Simulation summary

* NbMo4 (R-3m): LAK (remark: doubtful: it includes the strain energy of another functional's geometry) formation energy 0.41 eV/atom
* WTiS2Se2 (P-6m2): GFN1-xTB (tight binding) shear modulus (Hill average) 19.74 GPa, Young's modulus (Hill average) 52.64 GPa, elastic constant C11 130.3 GPa, elastic constant C12 39.22 GPa, elastic constant C13 21.67 GPa, elastic constant C33 72.26 GPa
* MnP-type iron arsenide (Pnma): AM05 (remark: not the ground state; doubtful: it includes the strain energy of another functional's geometry) energy relative to the P63/mmc structure -110.4 meV/atom
* ordered Hf0.8Zr0.2N (I4/m), -0.8% biaxial strain in the (001) plane: DFT-r2SCAN computed band gap 0.00 eV
* Ti3Pb (P63/mmc), +3.6% biaxial strain in the (0001) plane, other dimensions held: SevenNet-0 (machine-learned potential) energy relative to the unstrained cell 27.52 meV/atom, mean in-plane stress, positive in tension 5.820 GPa
* RuCo3Si4 (R3), +3.6% shear strain between [1-100] and [0001]: DFT-PBEsol mean distance to the nearest neighbour 2.302 Å, shortest distance from Co to its first shell of neighbours 2.273 Å, longest distance from Co to its first shell of neighbours 2.829 Å
* Sr2HfZrO6 (P4/mcc), +1.5% biaxial strain in the (001) plane, other dimensions held: DFT-PBE energy relative to the unstrained cell 5.934 meV/atom, mean in-plane stress, positive in tension 4.567 GPa
* Zn2SeTe (P3m1), at 4 GPa: PW91 lowest optical phonon at the zone centre (negative if imaginary) 36.80 cm⁻¹
* Sn4GeSi3 (R3m), +0.5% biaxial strain in the (0001) plane: DFT-PBEsol strain normal to the (0001) plane -0.315 %
* W3Mn3B4 (Amm2), +3% uniaxial strain along [001], other dimensions held: DFT-PBEsol mean distance to the nearest neighbour 2.117 Å, shortest distance from W to its first shell of neighbours 2.306 Å, longest distance from W to its first shell of neighbours 2.346 Å
* Pd3Ni3Zn2N2 (P4mm): DFT-PBE volume 12.5 Å³/atom
* CsCaI2Br (Pmmm), +2% biaxial strain in the (001) plane: DFT-PBEsol (remark: without LO-TO splitting) highest zone-center phonon 194 cm-1
* wurtzite MgTe (P63mc): GW (G0W0@PBEsol) computed band gap 3.48 eV [measured: band gap = 3.49 eV (β, wurtzite, direct)]
* tetragonal barium titanate, +1.6% biaxial strain in the (110) plane: DFT (LDA) energy relative to the unstrained cell 6.065 meV/atom, mean in-plane stress, positive in tension 4.746 GPa
* Co3Cu3Sn2 (Pmm2), -2.4% uniaxial strain along [100]: DFT-PBEsol magnetic moment 0.28 μB/atom
* MoGeSi (I4mm), +1.5% uniaxial strain along [001]: MACE-MPA-0 (machine-learned potential) volume 14.6 Å³/atom